Q: What does DFT-PBEsol give for tetragonal LaC₂?
A: The phonon-limited resistivity at 300 K along the best direction is 10.96 μΩ cm, the ratio of the highest to the lowest resistivity by direction is 1.64, the phonon-limited resistivity at 77 K by Ziman's formula is 1.90 μΩ cm, the rise of the phonon-limited resistivity with temperature at 300 K is 0.396 % per K, the Drude lifetime of the electrons at 300 K is 9.8 fs and the plasma energy in PBEsol is 5.79 eV.

Q: What does DFT-r2SCAN give for Hf₃HgB₄ (Pmmm)?
A: The phonon-limited resistivity at 300 K along the best direction is 16.15 μΩ cm, the ratio of the highest to the lowest resistivity by direction is 1.35, the phonon-limited resistivity at 77 K by Ziman's formula in r2SCAN is 2.17 μΩ cm, the rise of the phonon-limited resistivity with temperature at 300 K in r2SCAN is 0.46 % per K, the Drude lifetime of the electrons at 300 K in r2SCAN is 32.5 fs and the plasma energy in r2SCAN is 2.85 eV.

Q: What does DFT-PBEsol give for TaMo₂ (I4/mmm)?
A: The phonon-limited resistivity at 300 K along the best direction is 3.71 μΩ cm, the ratio of the highest to the lowest resistivity by direction is 1.19 and the resistivity at 300 K of a square wire 8 nm wide is 15.3 μΩ cm.

Task: estimate the DFT-PBEsol result for Sc₂AsSe (R3̄m).
Answer: phonon-limited resistivity at 300 K along the best direction 17.08 μΩ cm, ratio of the highest to the lowest resistivity by direction 1.18, phonon-limited resistivity at 77 K by Ziman's formula 2.18 μΩ cm, rise of the phonon-limited resistivity with temperature at 300 K 0.38 % per K, Drude lifetime of the electrons at 300 K 12.0 fs and plasma energy in PBEsol 4.77 eV

Task: estimate the DFT-PBEsol result for L12 YAl₃.
Answer: phonon-limited resistivity at 300 K along the best direction 8.24 μΩ cm, ratio of the highest to the lowest resistivity by direction 1.00, phonon-limited resistivity at 77 K by Ziman's formula 0.86 μΩ cm, rise of the phonon-limited resistivity with temperature at 300 K 0.39 % per K, Drude lifetime of the electrons at 300 K 17.6 fs and plasma energy in PBEsol 5.81 eV

Q: What does DFT-PBEsol give for CsPd₅TlTe₂ (P4/mmm)?
A: The phonon-limited resistivity at 300 K along the best direction is 24.53 μΩ cm, the ratio of the highest to the lowest resistivity by direction is 78.17, the phonon-limited resistivity at 77 K by Ziman's formula is 7.35 μΩ cm, the rise of the phonon-limited resistivity with temperature at 300 K is 0.347 % per K, the Drude lifetime of the electrons at 300 K is 13.8 fs and the plasma energy in PBEsol is 3.11 eV.

Q: What does DFT-PBEsol give for ScIr₂Al (Fm3̄m)?
A: The phonon-limited resistivity at 300 K along the best direction is 6.94 μΩ cm, the ratio of the highest to the lowest resistivity by direction is 1.00, the phonon-limited resistivity at 77 K by Ziman's formula is 0.97 μΩ cm, the rise of the phonon-limited resistivity with temperature at 300 K is 0.39 % per K, the Drude lifetime of the electrons at 300 K is 227.6 fs and the plasma energy in PBEsol is 1.76 eV.

Q: What does DFT-PBEsol give for KNi₃HgS₂ (R3̄m)?
A: The phonon-limited resistivity at 300 K along the best direction is 6.09 μΩ cm, the ratio of the highest to the lowest resistivity by direction is 136.32 and the resistivity at 300 K of a square wire 8 nm wide is 11.8 μΩ cm.

Task: estimate the DFT-PBEsol result for YTe₂ (P4/nmm).
Answer: phonon-limited resistivity at 300 K along the best direction 19.80 μΩ cm, ratio of the highest to the lowest resistivity by direction 25.69, phonon-limited resistivity at 77 K by Ziman's formula 6.23 μΩ cm, rise of the phonon-limited resistivity with temperature at 300 K 0.34 % per K, Drude lifetime of the electrons at 300 K 6.9 fs and plasma energy in PBEsol 4.95 eV

Task: estimate the DFT-r2SCAN result for AcNi₄Ge (P6̄m2).
Answer: phonon-limited resistivity at 300 K along the best direction 14.21 μΩ cm, ratio of the highest to the lowest resistivity by direction 2.53, phonon-limited resistivity at 77 K by Ziman's formula in r2SCAN 4.26 μΩ cm, rise of the phonon-limited resistivity with temperature at 300 K in r2SCAN 0.355 % per K, Drude lifetime of the electrons at 300 K in r2SCAN 17.0 fs and plasma energy in r2SCAN 3.48 eV

Q: What does DFT-PBEsol give for ZrBeSi (I41md)?
A: The phonon-limited resistivity at 300 K along the best direction is 12.88 μΩ cm, the ratio of the highest to the lowest resistivity by direction is 1.00, the phonon-limited resistivity at 77 K by Ziman's formula is 1.09 μΩ cm, the rise of the phonon-limited resistivity with temperature at 300 K is 0.43 % per K, the Drude lifetime of the electrons at 300 K is 90.8 fs and the plasma energy in PBEsol is 2.04 eV.

Q: What does DFT-PBEsol give for Ba₂PtIrN₂ (Pmmm)?
A: The phonon-limited resistivity at 300 K along the best direction is 3.40 μΩ cm, the ratio of the highest to the lowest resistivity by direction is 12.52, the phonon-limited resistivity at 77 K by Ziman's formula is 0.75 μΩ cm, the rise of the phonon-limited resistivity with temperature at 300 K is 0.437 % per K, the Drude lifetime of the electrons at 300 K is 45.1 fs and the plasma energy in PBEsol is 4.66 eV.